Tl2Ag2GeTe4 (space group #72)
functional: r²SCAN
net magnetic moment: 0.0 μB per atom

SrCaMgSi2O7 (space group #4)
functional: r2SCAN+rVV10
bulk modulus: 97 GPa

LaBi3Te6 (space group C2/m)
functional: HSE06
theoretical least direct gap: 1.24 eV
theoretical band gap with spin-orbit coupling: 0.49 eV

Ce2Ir12Ge7 (space group P-6)
functional: r²SCAN
volume: 16 Å³ per atom

calcium dysprosium nickel phosphide (CaDyNi4P4) (space group #123)
functional: r²SCAN
formation energy: -1.0 eV per atom

MgAl8 intermetallic (space group #139)
functional: r2SCAN+rVV10
formation energy: 0.0 eV per atom

chromium boride (Cr3B2) (space group #127)
functional: r²SCAN
volume: 9 Å³ per atom

potassium manganese vanadium oxide (K2MnV2O7) (space group #113)
functional: r2SCAN+U
density: 2.81 g/cm³
energy above competing phases: -13 meV/atom